First-principles data

With HSE03, we obtain for wurtzite MgSe (P63mc) (+1.5% biaxial strain in the (11-20) plane) a calculated band gap of 3.4 eV. In the lab, unstrained MgSe (zinc blende, F-43m) shows a band gap of 4.05 eV (300 K).
Calculations on AuAlTeSe (Pmm2) (at 2 GPa) with PBE0 yield a calculated band gap of 0.3 eV.
With AM05, we obtain for SrSnO3 (Imma) a calculated band gap of 1.7 eV. In the lab, SrSnO3 (perovskite, Pnma) shows an optical gap of 4.06 eV.
With DFT-PBEsol, we obtain for a freestanding sheet of VWSe4 (under an in-plane biaxial strain of +2%) a calculated band gap of 0.0 eV.
With revTPSS, we obtain for hexagonal diamond Sn (P63/mmc) a calculated band gap of 0.0 eV. In experiments on Sn (α, Fd-3m), the band gap is 0.0 eV (0 K).
Calculations on NaFeAs (P4/nmm) (-1.2% biaxial strain in the (001) plane) with optB88-vdW yield a calculated band gap of 0.0 eV.
With optB86b-vdW, we obtain for Nb2Zr3N5 (R-3m) a calculated band gap of 0.0 eV.
Calculations on TaWSe2Te2 (P-6m2) (under uniaxial strain of -1% in the [1-100] direction) with revTPSS yield a calculated band gap of 0.0 eV.
Calculations on Y3AlO6 (R3) (in the In3AlO6 lattice) with DFT-PBE yield a calculated band gap of 5.0 eV.
With HSE06@PBE, we obtain for YLuTa2O8 (P2) a calculated band gap of 6.0 eV.
With DFT-PBE, we obtain for TiPtSi (Pnma) (on the lattice of TiCoSi) a calculated band gap of 0.0 eV.
Calculations on wurtzite GaAs with DFT-PBE yield a calculated band gap of 0.2 eV. In experiments on GaAs (F-43m), the band gap is 1.42 eV (300 K, bulk).